Simulation summary

## Al7P2As5 (R3m), Ge substituting for As (site 4 of 5), 1 in 15
r²SCAN results
remark: doubtful: the moment doesn't fit the electron count, so bands are partly filled on this k-mesh
total spin magnetic moment of the cell: 0.556 μ_B
maximum local spin moment: 0.070 μ_B

## rutile MgF2 (P42/mnm), Sb substituting for Mg, under -2.4% of biaxial strain in the (001) plane, 1 in 8
PBEsol results
total spin magnetic moment of the cell: 1 μ_B
maximum local spin moment: 0.346 μ_B

## InAl2As2Sb (Imm2), point defect Pb_Al (next to 4 As), 1 out of 10
r²SCAN results
remark: doubtful: the moment doesn't fit the electron count, so bands are partly filled on this k-mesh
total spin magnetic moment of the cell: 0.758 μ_B
maximum local spin moment: 0.070 μ_B

## MgCdS2 (P3m1), neutral Mg vacancy, 36-atom cell
PBEsol results
total spin magnetic moment of the cell: 1.973 μ_B
maximum local spin moment: 0.341 μ_B